According to r2SCAN, MgAl3GeN5 (C2221, #20) has a net moment of 0.00 μB per atom.
At the r²SCAN+rVV10 level, Y6Bi2O7 (P-4m2) shows a net moment of 0.00 μB per atom.
According to r2SCAN, CaMgPd2 (Fm-3m, #225) has a net moment of 0.00 μB per atom.
According to r²SCAN+rVV10, trigonal Ge5Sb2Te8 has a net moment of 0.00 μB per atom.
According to r2SCAN, Ce2O2Se (P-3m1) has a net moment of 0.00 μB per atom.
At the r2SCAN level, CrWO4 (C2/m, #12) shows a net moment of 0.00 μB per atom.
At the r2SCAN level, Mn2NiGa2B2 (P2/m, #10) shows a net moment of 0.00 μB per atom.
At the r2SCAN level, Y3N2Te (P63/mmc) shows a net moment of 0.00 μB per atom.
At the r2SCAN level, Mn3Sb (Cmcm, #63) shows a net moment of 0.00 μB per atom.
According to r2SCAN, Co3RuSi4 (R3) has a net moment of 0.00 μB per atom.
At the r2SCAN level, AgGaSi2P4 (I-4, #82) shows a net moment of 0.00 μB per atom.
At the r2SCAN level, SmPd2Bi (Fm-3m) (remark: 4f moments left out) shows a net moment of 0.00 μB per atom.
According to r2SCAN, GaGe (Cmcm, #63) has a net moment of 0.00 μB per atom.
According to r²SCAN+rVV10, KNa2CoV2O8 (P-3, #147) has a net moment of 0.00 μB per atom.
At the r²SCAN+rVV10 level, BiInSe2 (R-3m, #166) shows a net moment of 0.00 μB per atom.
According to r2SCAN, Sr2Ir3Sb (R-3m, #166) has a net moment of 0.00 μB per atom.
According to r2SCAN, Mg2ZnIn2GaAs3Se3 (Pmm2) has a net moment of 0.00 μB per atom.
According to HSE06, KTmO2 (R-3m, #166) (remark: 4f moments left out) has a net moment of 0.00 μB per atom.
At the HSE06 level, SrIn2SnO6 (R3) shows a net moment of 0.00 μB per atom.
According to r2SCAN, KNbMo2Si6N12 (R32, #155) has a net moment of 0.00 μB per atom.
According to r2SCAN, alpha-strontium carbodiimide has a net moment of 0.00 μB per atom.
According to r2SCAN, MgNiRhAl5 (P31m) has a net moment of 0.00 μB per atom.
According to r²SCAN+rVV10, Cs8AuTl6In5 (R-3c, #167) (remark: the magnetic order is undecided) has a net moment of 0.05 μB per atom.
At the r²SCAN+D4 level, Tm2CdO2Cl4 (P-4m2, #115) (remark: 4f moments left out) shows a net moment of 0.00 μB per atom.
At the r2SCAN level, CaWON2 (Pna21, #33) shows a net moment of 0.00 μB per atom.
According to r²SCAN+rVV10, Ti(TeO3)2 (P21/c) has a net moment of 0.00 μB per atom.
At the r2SCAN level, Nb15Si4N21 (P-6m2, #187) (remark: the magnetic order is undecided) shows a net moment of 0.04 μB per atom.
At the r2SCAN level, LiMnIr6 (Fm-3m, #225) shows a net moment of 0.00 μB per atom.
At the r2SCAN level, Be2Ga2O5 (Ima2, #46) shows a net moment of 0.00 μB per atom.
According to r²SCAN+rVV10, RbPbF3 (R3c) has a net moment of 0.00 μB per atom.
According to r²SCAN+rVV10, CdZnInSbTe2 (Pmn21, #31) has a net moment of 0.00 μB per atom.
According to PBEsol, Ra4Hg2SnBi (P4/mmm, #123) has a net moment of 0.00 μB per atom.